Simulation summary

Crystal	Symmetry	Case	Functional	Remark	Result
PbHg4Zn4Sn3O16	P2	(001) surface	r²SCAN	-	surface energy 0.78 J/m²
Si(110)–Ti5Ge3 interface	-	-	r²SCAN	-	interface energy 0.0452 J/m²
ZnS(110) [F-43m] with an AlP(110) [F-43m] overlayer	-	-	r²SCAN+rVV10	-	work of separation 1.89 J/m²; shortest distance across 2.31 Å; interface dipole 0.124 eV
HfS2 monolayer contacted by Sn(101)	-	-	r²SCAN+rVV10	-	unrelaxed work of separation 0.379 J/m²; spacing 2.92 Å; work function of the contact 4.38 eV; change of vacuum level on adding the sheet 0.749 eV
TiC(100) [Fm-3m] contact to SrS(100) [Fm-3m]	-	-	r²SCAN+rVV10 with HSE06 band edges	this method failed a lab check: a barrier's change between two metals on one substrate	electron barrier 1.87 eV; hole barrier 1.55 eV
KF(100) [Fm-3m] with a Ba3SnO(100) [Pm-3m] overlayer	-	-	r²SCAN+rVV10	-	shortest distance across 2.61 Å; interface dipole 1.31 eV
junction between β-Al0.75In0.25GaO3 and β-Al1.5In0.25Ga0.25O3 (substrate: β-Al1.5In0.5O3(001))	-	-	a dielectric-dependent hybrid with spin–orbit coupling	this method failed a lab check: barrier for holes	hole barrier from the first layer into the second 0.288 eV
Mg2SiO4(010) [Pnma] with an Al(111) [Fm-3m] overlayer	-	-	r²SCAN+rVV10	-	shortest distance across 1.81 Å; interface dipole 1.33 eV
BaSnO3(100) [Pm-3m] grown on ThOTe(001) [P4/nmm]	-	-	r²SCAN+rVV10 with HSE06 band edges	-	valence offset (film less substrate) -0.447 eV; conduction offset (film less substrate) 1.60 eV
HfRu(100) [Pm-3m] contact to MgO(100) [Fm-3m]	-	-	r²SCAN+rVV10 with HSE06 band edges	this method failed a lab check: a barrier's change between two metals on one substrate	electron barrier 3.18 eV; hole barrier 3.51 eV
YScO3(100) [Pnma] grown on Cu3NbS4(110) [P-43m]	-	-	r²SCAN+rVV10 with HSE06 band edges	-	valence offset (film less substrate) -1.52 eV; conduction offset (film less substrate) 2.20 eV
P4/mmm BaNb7O9(001) on Pm-3m BaZrO3(100)	-	-	r²SCAN+rVV10	this method failed a lab check: work of separation	work of separation 2.82 J/m²
InTi2Hf	No. 123	-	r²SCAN	-	bulk modulus 102 GPa
Ag2SO4(011) [Fddd] grown on LaOF(100) [P4/nmm]	-	-	r²SCAN+rVV10 with HSE06 band edges	-	valence offset (film less substrate) 0.749 eV; conduction offset (film less substrate) -2.48 eV
BeSe(110) [F-43m] with a K2O(110) [Fm-3m] overlayer	-	-	r²SCAN+rVV10	-	work of separation 1.13 J/m²; shortest distance across 1.44 Å; interface dipole -2.51 eV
Nb(110)/corundum-type Al2O3(01−12)	-	-	r²SCAN+rVV10	this method failed a lab check: a work of adhesion's change between two substrates	work of separation 1.92 J/m²; work of adhesion (at most twice the metal's surface energy) 1.92 J/m²; contact angle 103 degrees
junction between β-Al0.75In0.25GaO3 and β-Al1.5In0.25Ga0.25O3 (substrate: β-Al0.5Ga1.5O3(001))	-	-	a dielectric-dependent hybrid with spin–orbit coupling	this method failed a lab check: barrier for holes	hole barrier from the first layer into the second 0.258 eV
C(0001) [P6_3/mmc] contact to K3Sb(0001) [P6_3/mmc]	-	-	r²SCAN+rVV10 with HSE06 band edges	this method failed a lab check: a barrier's change between two metals on one substrate	electron barrier 0.648 eV; hole barrier 0.221 eV
KCl(100) [Fm-3m] grown on CaPtO3(011) [Cmcm]	-	-	r²SCAN+rVV10 with HSE06 band edges	-	valence offset (film less substrate) -1.56 eV; conduction offset (film less substrate) 1.92 eV
P63mc BeO(10-10) on Pmna PdP2O6(210)	-	-	r²SCAN+rVV10 with HSE06 band edges	-	valence offset (film less substrate) -0.165 eV; conduction offset (film less substrate) 5.48 eV
Al(111)/AlF3(01−12)	-	-	r²SCAN+rVV10	-	spacing 1.78 Å
Cd2SeTe(001)–CoSi interface	-	-	r²SCAN with HSE06 band edges	this method failed a lab check: a barrier's change between two contacts on one III–V crystal; this method failed a lab check: a barrier's change between two nitrides or other such compounds on Si or Ge	electron barrier 0.0780 eV; hole barrier 1.02 eV
2D heterostructure PtTeS/PtTeSe	-	-	r²SCAN+rVV10 with HSE06 band edges	-	electron barrier from the lower sheet into the upper -0.571 eV
Fm-3m HfO2(111) on Pnma CaSc2O4(100)	-	-	r²SCAN+rVV10	-	work of separation 1.26 J/m²; shortest distance across 2.09 Å; interface dipole 1.49 eV